First-principles data

Zr4NiGa [P4/mcc, No. 124]
functional: DFT (PBEsol)
volume: 19 Å³/atom

Ti4CuNiAl6 [P-3m1, No. 164]
functional: DFT (PBEsol)
volume: 15 Å³/atom